First-principles data

a-HfO2 with a surface OH coverage of 6.7 per nm², reaction O-H* + Hf(OtBu)4 → O-Hf(OtBu)3* + tBuOH (Hf(OtBu)4 = tetrakis(tert-butoxo)hafnium) at a full inhibitor layer of aniline (bound by aniline + OH* → C6H6N* + H2O; 4.2 per nm²), less one molecule per cell,, slab cell with a surface area of 1.19 nm² by r2SCAN+rVV10 (remark: a surface atom is drawn up, over an unknown barrier; an unconfirmed saddle; one patch of a glass that a learned potential made) => q_Bader of the reacting H atom at the transition state 0.61 e, q_Bader of the reacting Hf atom at the transition state 2.68 e
amorphous Si3N4 with 4.3 NH2 and 4.3 NH per 100 Å² of surface, reaction N-H* + Mo(NtBu)2(NMe2)2 → N-Mo(NtBu)2(NMe2)* + HNMe2 (Mo(NtBu)2(NMe2)2 = bis(tert-butylimido)bis(dimethylamido)molybdenum) at a full inhibitor layer of acetic acid (bound by AcOH + NH2* → C2H3O2* + NH3; 4.3 per nm²), less one molecule per cell,, slab cell with a surface area of 1.16 nm² by r2SCAN+rVV10 (remark: an unconfirmed saddle; one patch of a glass that a learned potential made; the slab has a lower form) => q_Bader of the reacting H atom at the transition state 0.46 e, q_Bader of the reacting Mo atom at the transition state 2.26 e
a-SiO2 with a surface OH coverage of 4.1 per nm², reaction O-H* + Ru(acac)2(CO)2 → O-Ru(acac)(CO)2* + Hacac (Ru(acac)2(CO)2 = bis(acetylacetonato)dicarbonylruthenium) at a full inhibitor layer of acetic acid (bound by AcOH + OH* → C2H3O2* + H2O; 3.4 per nm²), less one molecule per cell,, slab cell with a surface area of 1.45 nm² by r2SCAN+rVV10 (remark: one patch of a glass that a learned potential made; the slab has a lower form) => q_Bader of the reacting H atom at the transition state 0.68 e, q_Bader of the reacting Ru atom at the transition state 1.41 e
a-Al2O3 with a surface OH coverage of 7.2 per nm², reaction O-H* + HfCp(OMe)3 → O-Hf(OMe)3* + CpH (HfCp(OMe)3 = (cyclopentadienyl)trimethoxohafnium), slab cell with a surface area of 1.11 nm² by r2SCAN+rVV10 (remark: crowded by its periodic images; one patch of a glass that a learned potential made; other bonds change too; the slab has a lower form) => q_Bader of the reacting H atom at the transition state 0.41 e, q_Bader of the reacting Hf atom at the transition state 2.68 e
a-TiO2 with a surface OH coverage of 4.1 per nm², reaction O-H* + HfCpCl3 → O-Hf(C5H5)Cl2* + HCl (HfCpCl3 = trichloro(cyclopentadienyl)hafnium), slab cell with a surface area of 1.46 nm² by r2SCAN+rVV10 (remark: one patch of a glass that a learned potential made) => q_Bader of the reacting H atom at the transition state 0.47 e, q_Bader of the reacting Hf atom at the transition state 2.44 e, q_Bader of the reacting Cl atom at the transition state -0.52 e
clean W(110), reaction C5H5* + H* → CpH (ligand's removal by adsorbed hydrogen; following CpH → C5H5* + H*), lateral cell area of 1.13 nm² by r2SCAN+rVV10 => Bader charge of reacting H (TS) -0.16 e